hexagonal CoAl₂ (space group P-62m, No. 189); r2SCAN; density of states within about 0.2 eV of the Fermi level 0.326 states/eV per atom
MgZnHgO3 (space group P2/m), +1% uniaxial strain along [001]; PBEsol; lowest optical phonon at the zone centre (negative if imaginary) 64.95 cm⁻¹